crystal  symmetry  case  theory  remark  result
lutetium-doped wurtzite AlN (8.33% of cation sites)  -  (0001) film, equibiaxial strain -1%, one SQS realization, cell contents Al₄₄Lu₄N₄₈  DFT (LDA)  not checked against measurements  static dielectric constant in the c-plane, strain-clamped 8.37; static dielectric constant along c at fixed strain 10.04
hydroxylated m-ZrO₂(1̄11) surface (4.5 bridging OH/nm²)  -  tricarbonyl(trimethylenemethane)ruthenium adsorbed on a full inhibitor layer of butylphosphonic acid (bound by BuPO3H2 + OH* → PC4H10O3* + H2O; 4.5 per nm²), 1.33 nm² periodic slab model  transition-state theory on ωB97M-V//r2SCAN+rVV10  not checked against measurements; the reference layer relaxed to a lower form; with estimated vibrations  Arrhenius E_des for intact molecular desorption at 250 °C 0.58 eV; log10[k_des,mol (s⁻¹)] at 150 °C 10.6; log10[k_des,mol (s⁻¹)] at 250 °C 11.9; log10[k_des,mol (s⁻¹)] at 350 °C 12.8
quartz (silicon dioxide)  No. 154  V_O defect, charge +1, spin 1/2, about C1 symmetry, nucleus: O with 2 Si at 1.61 Å, 4.2 Å from the atom with the most spin, mean of 2 alike  PBEsol on HSE06 geometries  this charge is never the stable one  ¹⁷O isotropic hyperfine coupling constant -4.62 MHz; ¹⁷O dipolar hyperfine coupling T (A∥ = a_iso + 2T) -0.40 MHz; C_Q(¹⁷O) -5.11 MHz; Voronoi spin population of the atom 0.003 electrons
chlorine-passivated silicon (001) 2×1 surface at +3.0% strain parallel to the surface  -  reaction SiH4(g) + Cl* → H* + SiH3Cl(g) (exchange with a surface group; the two bonds swap partners) at a surface Si atom, 2.51 nm² simulation cell  r2SCAN+rVV10  not checked against measurements  energy barrier measured from the adsorbed state 1.47 eV; TS energy vs. separated reactants 1.35 eV; reverse reaction barrier relative to the adsorbed product state 1.44 eV; overall energy barrier including desorption (largest rise from any state to a later one) 1.47 eV
monoclinic IGZO (InGaZnO₄)  No. 10  (N_O–N_O) defect complex, Ga and Zn ordered in rows, charge +3, spin 1/2, on the O site with 2 Ga and 2 Zn at a mean 1.99 Å and the O site with 1 Ga and 3 In at a mean 2.15 Å, about Cs symmetry, nucleus: Ga with 3 O at 1.80 to 1.83 Å and 1 N at 1.98 Å, 2.47 Å from the atom with the most spin  DFT-HSE06  the sign means little, as η is near 1  ⁶⁹Ga nuclear quadrupole coupling eQV_zz/h 42.5 MHz; asymmetry of the EFG tensor 0.92
monoclinic hafnia  -  (Ba_Hf–Hᵢ) defect complex, charge -3, C1 symmetry, local vibrational mode: the 2nd highest of 3  DFT-r2SCAN  may depend on the cell's size and k-points  harmonic wavenumber ν̃ 1295 cm^-1; harmonic vibrational frequency of the deuterated defect (H → D) 938 cm^-1
dissociation of SiH₃OC(CH₃)(CHC(CH₃)(O))* into acac* and SiH₃* on Si-terminated RhSi(011) (MnP structure, b < a < c setting)  -  acac: acetylacetonate  harmonic transition-state theory on rev-vdW-DF2  this method missed its lab check on barriers; a lower, chelated state may have been missed; DFT didn't follow the whole path  log10 of the forward rate constant in s⁻¹ at 200 °C 5.6; log10 of the forward rate constant in s⁻¹ at 300 °C 7.0; log10 of the forward rate constant in s⁻¹ at 400 °C 8.0
bare (111) surface of Cu₂O  -  ordered monolayer of the amine C4H11N (R-NH2 → RNH2*, R = butyl)  BEEF-vdW on rev-vdW-DF2 geometries  not checked against measurements; a non-stoichiometric surface may be more stable; a small difference, which magnifies errors; at one density or more, not every molecule is bonded to the surface; at one density or more, includes a rearrangement of the surface  differential reaction energy per molecule from 3.23 to 4.84 molecules/nm² (negative = favorable) -0.5 eV
hexagonal ruthenium metal (Ru)  No. 194  interstitial H (Hᵢ) diffusion, ∥ (001) plane, direction of lowest diffusivity, no quantum tunneling  PBEsol + harmonic transition-state theory on rescaled r2SCAN geometries and vibrations  the same calculation in r2SCAN missed its lab check on activation energies  log10 diffusivity (m²/s, T = 100 °C) -16.9; log10 diffusivity (m²/s, T = 400 °C) -12.1; log10 diffusivity (m²/s, T = 800 °C) -9.8; Arrhenius activation energy E_a of diffusion at 400 °C 0.80 eV; log10 D_0 (D_0 in m²/s, T = 400 °C) -6.0
In-Zn-O in the amorphous phase (In:Zn at. ratio 1:1)  -  O atom (bonded to 3 In and 1 Zn; 2.63 Å from the defect) at an O vacancy (charge 0; the missing O was bonded to 4 In; nearest metals In at 1.9 Å, In at 2.1 Å, In at 2.2 Å, In at 2.4 Å and Zn at 3.5 Å)  DFT-r2SCAN  not checked against measurements; a learned potential made the glass; it may ionize in a larger cell; with the core hole its sign may differ  initial-state O 1s core-level binding energy shift relative to the O average in the defect-free film 0.29 eV; initial-state O 1s core-level binding energy shift relative to the same atom in the defect-free structure 0.05 eV
Al3Ti  I4/mmm  free-standing 1.14 nm thick (112) film, D022 structure, 5 atomic layers, 300 K, current along [1-10]  PBEsol on rescaled r2SCAN geometries  not checked against measurements; functionals differ widely on its moments  ballistic conductance per unit width for a Fermi level shift of -0.2 eV 6.49 G₀/nm; ballistic conductance per unit width for a Fermi level shift of -0.1 eV 5.41 G₀/nm; ballistic conductance per unit width for a Fermi level shift of +0.1 eV 5.08 G₀/nm; ballistic conductance per unit width for a Fermi level shift of +0.2 eV 5.18 G₀/nm
bare Mo(110)  -  reaction MoO2Cl2 → MoOCl2* + O* at a full inhibitor layer of aniline (bound by aniline → C6H6N* + ½ H2; 2.6 per nm²), 1.54 nm² cell, gas at 10 Pa  transition-state theory on optB88-vdW//r2SCAN+rVV10  not checked against measurements; the inhibitors move aside, over an unknown barrier; with estimated vibrations  log10 k_r (reverse reaction, k_r in s⁻¹) at 400 °C 11.9
the gas-phase dissociation AlCl2(OtBu) → AlCl2 + OtBu  -  -  ωB97M-V//ωB97X-D3(BJ)  not checked against measurements  BDE at 0 K 4.99 eV
zinc(II) oxide (ZnO)  -  Oᵢ defect, q = 0, point group C1, approximately Cs  RPBE at r2SCAN's lattice  -  bond length r(O–O) in the defect center 1.473 Å
an adatom of H on free-standing monolayer MoS2 (2H) under 2% biaxial compression  -  -  r2SCAN+rVV10  not checked against measurements  uncharged-defect formation energy (μ from H₂ gas) 1.63 eV
H/Si(001)-(2×1) surface  -  reaction SiH3CH3(g) + H* → SiH2CH3* + H2(g) (exchange with a surface group; the two bonds swap partners) at a surface Ge atom next to Si, computational cell spanning 2.36 nm^2  HSE06-D3(BJ)//r2SCAN+rVV10  not checked against measurements  reaction barrier with respect to the adsorbed initial state 2.05 eV; energy of the transition state with respect to the infinitely separated reactants 1.70 eV; overall energy barrier including desorption (largest rise from any state to a subsequent one) 2.05 eV